Computed values

1. bulk MgCl2 [R-3m], etch reaction MgCl2(s) + 2 CH3OH(g) → Mg(OCH3)2(g) + 2 HCl(g): r2SCAN+rVV10 overall reaction energy per atom removed 4.47 eV
2. HfF₄ in its bulk form [C2/c], etch reaction HfF4(s) + 2 CH3SH(g) → HfF2(SCH3)2(g) + 2 HF(g): ωB97M-V//r2SCAN+rVV10 (remark: only r2SCAN+rVV10 has a lab check's verdict) overall reaction energy per atom removed 4.65 eV
3. fluorinated β-Ga₂O₃ (010) surface with an F coverage of 11.6 nm⁻², reaction Ga* + 3 F* + 2 Zn(C2H5)2(g) → Ga vacancy + GaF(C2H5)2(g) + 2 ZnF(C2H5)(g) at a top Ga atom (originally bonded to 3 F and 2 O), surface unit cell of 1.37 nm²: r2SCAN+rVV10 (remark: this method missed its lab check on which materials etch; the surface is metastable, as it has a lower form) overall reaction energy per atom removed 4.09 eV
4. bare α-Al2O3(0001), reaction Al* + 3 HCl(g) + 2 NH3(g) → Al vacancy holding 3 H + AlCl3(NH3)2(g) at a top Al atom (originally bonded to 3 O), 1.37 nm² cell: RPBE//r2SCAN+rVV10 (remark: not checked against measurements) overall reaction energy per atom removed -3.18 eV
5. clean (111) surface of bixbyite Y₂O₃, reaction Y* + 3 Hacac(g) → Y vacancy holding 3 H + Y(acac)3(g) at a top Y atom (originally bonded to 5 O), surface unit cell of 1.94 nm²: ωB97M-V//r2SCAN+rVV10 (remark: r2SCAN+rVV10 missed its lab check on which materials etch) overall reaction energy per atom removed -1.77 eV
6. fluorinated (1̄11)-oriented slab of monoclinic HfO₂ with 18.3 × 10¹⁴ fluorine atoms per cm², reaction Hf* + 4 F* + 2 Hdmae(g) → Hf vacancy + HfF2(dmae)2(g) + 2 HF(g) (dmae = 2-dimethylaminoethoxide) at a top Hf atom (originally bonded to already come out onto the surface, 6.3 Å from its site, and has 6 F), restructured surface, 1.31 nm² supercell: ωB97M-V//r2SCAN+rVV10 (remark: r2SCAN+rVV10 missed its lab check on which materials etch; the last uptake includes an O atom's return to its site; the surface has many rebuilt forms, and lower ones may exist; the surface is metastable, as it has a lower form) overall reaction energy per atom removed 2.47 eV
7. LiF in its bulk form [Fm-3m], etch reaction LiF(s) + 2 PMe3(g) → LiF(PMe3)2(g): ωB97M-V//r2SCAN+rVV10 (remark: only r2SCAN+rVV10 has a lab check's verdict) overall reaction energy per atom removed 1.61 eV
8. YF₃(010), reaction Y* + 3 F* + 3 HCl(g) → Y vacancy + YCl3(g) + 3 HF(g) at a top Y atom (originally bonded to 8 F), surface unit cell of 1.66 nm²: RPBE//r2SCAN+rVV10 (remark: r2SCAN+rVV10 missed its lab check on which materials etch) overall reaction energy per atom removed 3.78 eV
9. α-AlF₃(011̄2) + 1 AlF₃, reaction Al* + 3 F* + 2 CH3SH(g) → AlF(SCH3)2(g) + 2 HF(g) at the added Al atom (originally bonded to 5 F), surface unit cell of 1.92 nm²: ωB97M-V//r2SCAN+rVV10 (remark: r2SCAN+rVV10 missed its lab check on which materials etch) overall reaction energy per atom removed 4.83 eV
10. GaF3(01-12) at its sixfold site, reaction Ga* + 3 F* + 2 Al(CH3)3(g) → Ga vacancy + GaF(CH3)2(g) + 2 AlF(CH3)2(g) at a top Ga atom (originally bonded to 6 F), 2.01 nm² cell: r2SCAN+rVV10 (remark: this method missed its lab check on which materials etch) overall reaction energy per atom removed 1.95 eV
11. In₂O₃ in its bulk form [Ia-3], etch reaction 1/2 In2O3(s) + 3 HCOOH(g) → In(HCOO)3(g) + 1.5 H2O(g): rev-vdW-DF2//r2SCAN+rVV10 (remark: only r2SCAN+rVV10 has a lab check's verdict) overall reaction energy per atom removed 0.14 eV
12. bulk ZrF4 [C2/c], etch reaction ZrF4(s) + 4 HI(g) → ZrI4(g) + 4 HF(g): ωB97M-V//r2SCAN+rVV10 (remark: only r2SCAN+rVV10 has a lab check's verdict) overall reaction energy per atom removed 4.00 eV